Simulation summary

## Sc5PdH4 (#123)
DFT-r2SCAN results
remark: the magnetic order is undecided
magnetic moment per atom: 0.20 μ_B/atom

## CsSb (#19)
r2SCAN+rVV10 results
magnetic moment per atom: 0.00 μ_B/atom

## TiV2O4 (Fd-3m)
DFT-r2SCAN results
magnetic moment per atom: 0.00 μ_B/atom

## Ca3ZrO5 (#12)
r2SCAN+rVV10 results
magnetic moment per atom: 0.00 μ_B/atom

## LiMn8N12 (P-6m2)
DFT-r2SCAN results
magnetic moment per atom: 0.20 μ_B/atom

## Cu6B12O25 (P1)
r2SCAN+U results
remark: the magnetic order is undecided
magnetic moment per atom: 0.09 μ_B/atom

## PtSeO5 (#14)
r2SCAN+rVV10 results
magnetic moment per atom: 0.00 μ_B/atom

## MoGaB (#63)
DFT-r2SCAN results
magnetic moment per atom: 0.00 μ_B/atom